MgGa2SnN4 [I-42m, tetragonal], In(Sn), 1 in 4 by TM (remark: doubtful: it includes the strain energy of another functional's geometry) -> ΔE_sub 1.81 eV
L12 NbIr3, Sn(Ir), 1 in 24 by HSE06 -> ΔE_sub 1.63 eV
Ni2GeO4 [Fd-3m], Pb substituting for Ge, 1 in 4 by LDA (remark: doubtful: it includes the strain energy of another functional's geometry) -> ΔE_sub 2.69 eV
HgZnC4N4Se4 [I-4, tetragonal], B(C), 1 in 8 by PET-OMat-S (machine-learned potential) (remark: doubtful: it relaxed to a cell whose proportions differ from the given one's by over 8%) -> ΔE_sub 0.66 eV
Ti3Ag2 [I4/mmm], Pb substituting for Ag, 1 in 18 by r2SCAN-L (remark: doubtful: it includes the strain energy of another functional's geometry) -> ΔE_sub 0.14 eV
Ga2Al4P5As [Cm, monoclinic], Sn(Al) (site 3 of 4), 1 in 12 by PET-MAD-S 1.6 (machine-learned potential) -> ΔE_sub 1.46 eV
Li5Tl2 [R-3m, rhombohedral], In(Tl), 1 in 8 by r2SCAN+rVV10 (remark: doubtful: it includes the strain energy of another functional's geometry) -> ΔE_sub -0.17 eV
Zr4N3 [P-1], Ti substituting for Zr (5-fold site), 1 in 16 by optPBE-vdW (remark: doubtful: it includes the strain energy of another functional's geometry) -> ΔE_sub 0.34 eV
CaRhSi [P4/nmm, tetragonal], In(Si), 1 in 8 by optB86b-vdW (remark: doubtful: it includes the strain energy of another functional's geometry) -> ΔE_sub 1.02 eV
In3Ga3PSb5 [Cm, monoclinic], Pb(In) (next to 1 P and 3 Sb), 1 in 9 by PBEsol (remark: doubtful) -> ΔE_sub 0.88 eV
calcium titanate-type magnesium aluminium oxide, Mn(Mg), 1 in 6 by r2SCAN+rVV10 -> ΔE_sub 2.32 eV
trigermanium tetranitride [I41/amd, tetragonal], Ru(Ge) (6-fold site), 1 in 12 by HSE06 (remark: doubtful: it includes the strain energy of another functional's geometry) -> ΔE_sub 1.27 eV
Sr2Pt4Zn3In [P-4m2, tetragonal], Tl(In), 1 in 4 by rMS-RPBEl (remark: doubtful: it includes the strain energy of another functional's geometry) -> ΔE_sub 0.81 eV
Ca2Mg3Ir [P63/mmc, hexagonal], La(Ca), 1 in 12 by PET-MAD-S 1.6 (machine-learned potential) -> ΔE_sub -0.17 eV
Zr2IrP [P-1, triclinic], Ti(Zr) (next to 3 Ir and 4 P), 1 in 16 by r2SCAN -> ΔE_sub 0.61 eV
B7P2As3Sb2 [R3m], C substituting for B (next to 1 As and 3 P), 1 in 28 by MACE-MPA-0 (machine-learned potential) -> ΔE_sub 2.12 eV